Calculated properties

La12Co6Sb (space group Im-3, #204) by r2SCAN meta-GGA -> heat of formation -0.15 eV per atom
LaPd2Zn (space group R-3m, #166) by r2SCAN meta-GGA -> heat of formation -0.77 eV per atom
TlBi2CrO6 (space group R3, #146) by r²SCAN+U -> heat of formation -1.44 eV per atom
PtSiS (space group Pbca) by r2SCAN meta-GGA -> heat of formation -0.82 eV per atom